Computed values

RuP3O9 [P21/c]
functional: r2SCAN meta-GGA
⟨V_Bader⟩(Ru): 12.0 Å3
⟨V_Bader⟩(P): 2.9 Å3
⟨V_Bader⟩(O): 16.2 Å3

trigonal Sn₆PtBa₂ [P3̄m1, no. 164]
functional: r2SCAN meta-GGA
⟨V_Bader⟩(Ba): 28.1 Å3
⟨V_Bader⟩(Pt): 26.1 Å3
⟨V_Bader⟩(Sn): 30.2 Å3

orthorhombic Rh₅Sc₂Si₃ [Cmc2₁, no. 36]
functional: r2SCAN meta-GGA
⟨V_Bader⟩(Sc): 10.1 Å3
⟨V_Bader⟩(Rh): 18.3 Å3
⟨V_Bader⟩(Si): 11.9 Å3

rhombohedral Rb₈HBr₃Cl₄ [R3̄m, no. 166]
functional: r2SCAN+rVV10
⟨V_Bader⟩(Rb): 29.9 Å3
⟨V_Bader⟩(H): 29.1 Å3
⟨V_Bader⟩(Br): 47.2 Å3
⟨V_Bader⟩(Cl): 40.5 Å3

La6IrZn5 [Cmmm]
functional: r2SCAN meta-GGA
⟨V_Bader⟩(La): 24.4 Å3
⟨V_Bader⟩(Ir): 31.8 Å3
⟨V_Bader⟩(Zn): 26.3 Å3

C6H6N4Ni [Pbcn]
functional: r2SCAN+rVV10
⟨V_Bader⟩(Ni): 13.8 Å3
⟨V_Bader⟩(C): 10.2 Å3
⟨V_Bader⟩(N): 11.9 Å3
⟨V_Bader⟩(H): 6.1 Å3

trigonal BaLiAsF₆ [P312, no. 149]
functional: r2SCAN meta-GGA
⟨V_Bader⟩(Li): 3.0 Å3
⟨V_Bader⟩(Ba): 26.3 Å3
⟨V_Bader⟩(As): 11.0 Å3
⟨V_Bader⟩(F): 16.5 Å3

triclinic Dy₂CuS₂O₁₄Te₂ [P1̄, no. 2]
functional: r2SCAN+U
⟨V_Bader⟩(Dy): 13.2 Å3
⟨V_Bader⟩(Cu): 8.8 Å3
⟨V_Bader⟩(Te): 17.9 Å3
⟨V_Bader⟩(S): 3.5 Å3
⟨V_Bader⟩(O): 14.4 Å3

triclinic Nb₈Li₇O₂₄ [P1, no. 1]
functional: r2SCAN meta-GGA
⟨V_Bader⟩(Li): 3.1 Å3
⟨V_Bader⟩(Nb): 9.1 Å3
⟨V_Bader⟩(O): 13.8 Å3

rhombohedral Sn₄BiLa₃O₁₄ [R3̄m, no. 166]
functional: r2SCAN meta-GGA
⟨V_Bader⟩(La): 18.0 Å3
⟨V_Bader⟩(Bi): 17.8 Å3
⟨V_Bader⟩(Sn): 10.2 Å3
⟨V_Bader⟩(O): 13.8 Å3

hexagonal Bi₂PtSr₆ [P6̄2m, no. 189]
functional: r2SCAN+rVV10
⟨V_Bader⟩(Sr): 23.9 Å3
⟨V_Bader⟩(Pt): 59.9 Å3
⟨V_Bader⟩(Bi): 59.8 Å3

SrRuIr2Ga4 [R-3m]
functional: r2SCAN meta-GGA
⟨V_Bader⟩(Sr): 19.6 Å3
⟨V_Bader⟩(Ru): 15.6 Å3
⟨V_Bader⟩(Ir): 24.2 Å3
⟨V_Bader⟩(Ga): 14.5 Å3

HgAs2Cl6 [C2/c]
functional: r2SCAN+rVV10
⟨V_Bader⟩(Hg): 33.1 Å3
⟨V_Bader⟩(As): 18.4 Å3
⟨V_Bader⟩(Cl): 31.1 Å3

monoclinic Na₂LuC₂O₆F [C2/c, no. 15]
functional: r2SCAN meta-GGA
⟨V_Bader⟩(Na): 9.0 Å3
⟨V_Bader⟩(Lu): 11.4 Å3
⟨V_Bader⟩(C): 3.2 Å3
⟨V_Bader⟩(O): 15.7 Å3
⟨V_Bader⟩(F): 15.5 Å3

monoclinic Al₇Zn₃ [C2/m, no. 12]
functional: r2SCAN meta-GGA
⟨V_Bader⟩(Zn): 17.1 Å3
⟨V_Bader⟩(Al): 15.0 Å3

tetragonal SnAgSr₂ [P4/mmm, no. 123]
functional: r2SCAN meta-GGA
⟨V_Bader⟩(Sr): 21.2 Å3
⟨V_Bader⟩(Ag): 37.5 Å3
⟨V_Bader⟩(Sn): 44.8 Å3